[HSE] antifluorite potassium monoxide: calculated smallest valence-to-conduction band gap at the same k-point = 3.719 eV